Calculated properties

| Formula | Space group | Functional | Result | experimental value |
|---|---|---|---|---|
| KRhSnO₄ | Imma | r2SCAN shifted to the HSE06 gap | refractive index extrapolated to infinite wavelength 2.11; optical permittivity ε_opt 4.45; index of refraction n for 589 nm light 2.19; long-wavelength birefringence 0.180; birefringence at 589 nm 0.234; V-number 17 | - |
| RbNpO4 | P21/c | r2SCAN shifted to the HSE06 gap | refractive index extrapolated to infinite wavelength 1.97; optical permittivity ε_opt 3.89; index of refraction n for 589 nm light 2.04; long-wavelength birefringence 0.090; birefringence at 589 nm 0.099; V-number 18 | - |
| La3ZnAlS7 | P63 | r2SCAN shifted to the HSE06 gap | refractive index extrapolated to infinite wavelength 2.44; optical permittivity ε_opt 5.96; index of refraction n for 589 nm light 2.57; long-wavelength birefringence 0.095; birefringence at 589 nm 0.110; V-number 15 | - |
| BaAg₂GeSeS₃ | P1 | r2SCAN+rVV10 shifted to the HSE06 gap | refractive index extrapolated to infinite wavelength 2.49; optical permittivity ε_opt 6.18; index of refraction n for 589 nm light 2.66; long-wavelength birefringence 0.155; birefringence at 589 nm 0.207; photon energy hν at the 1 per micron onset of direct absorption 2.77 eV | - |
| Ba₂YbCmO₆ | Fm-3m | r2SCAN shifted to the HSE06 gap | refractive index extrapolated to infinite wavelength 4.95; optical permittivity ε_opt 24.5; photon energy hν at the 1 per micron onset of direct absorption 0.76 eV; calculated excess of the optical onset over the energy gap 0.01 eV; photon energy hν at the 10 per micron onset of direct absorption 0.77 eV; α at 589 nm (direct transitions only) 40 per μm | - |
| Ba₂LuCrO₆ | Fm-3m | r2SCAN+U shifted to the HSE06 gap | refractive index extrapolated to infinite wavelength 2.58; optical permittivity ε_opt 6.68; index of refraction n for 589 nm light 1.63; photon energy hν at the 1 per micron onset of direct absorption 1.81 eV; calculated excess of the optical onset over the energy gap 0.00 eV; photon energy hν at the 10 per micron onset of direct absorption 1.81 eV | - |
| RaLaCrTiO₆ | F-43m | r2SCAN+U shifted to the HSE06 gap | refractive index extrapolated to infinite wavelength 2.28; optical permittivity ε_opt 5.18; index of refraction n for 589 nm light 2.36; V-number 21; photon energy hν at the 1 per micron onset of direct absorption 4.06 eV; calculated excess of the optical onset over the energy gap 0.68 eV | - |
| Al4(PO4)3(OH)3 | C2/c | r2SCAN shifted to the HSE06 gap | refractive index extrapolated to infinite wavelength 1.60; optical permittivity ε_opt 2.56; index of refraction n for 589 nm light 1.61; long-wavelength birefringence 0.021; birefringence at 589 nm 0.021; V-number 97 | refractive index = 1.639 (trolleite, at 589 nm, middle principal value) |
| NaCuUTe3 | Cmcm | r2SCAN+rVV10 shifted to the HSE06 gap | refractive index extrapolated to infinite wavelength 2.85; optical permittivity ε_opt 8.14; index of refraction n for 589 nm light 3.51; long-wavelength birefringence 0.312; birefringence at 589 nm 0.949; photon energy hν at the 1 per micron onset of direct absorption 1.91 eV | - |
| NiPdO₃ | R-3 | r2SCAN+U shifted to the HSE06 gap | refractive index extrapolated to infinite wavelength 2.90; optical permittivity ε_opt 8.44; index of refraction n for 589 nm light 3.27; long-wavelength birefringence 0.005; birefringence at 589 nm 0.027; V-number 5.6 | - |
| Sr₄GeAs₄ | P4₂/nmc | r2SCAN+rVV10 shifted to the HSE06 gap | refractive index extrapolated to infinite wavelength 2.97; optical permittivity ε_opt 8.83; index of refraction n for 589 nm light 3.45; long-wavelength birefringence 0.048; birefringence at 589 nm 0.014; photon energy hν at the 1 per micron onset of direct absorption 1.30 eV | - |
| Na₃SmDy₂Se₆ | C2/m | r2SCAN+rVV10 shifted to the HSE06 gap | refractive index extrapolated to infinite wavelength 2.38; optical permittivity ε_opt 5.65; index of refraction n for 589 nm light 2.54; long-wavelength birefringence 0.135; birefringence at 589 nm 0.185; V-number 11 | - |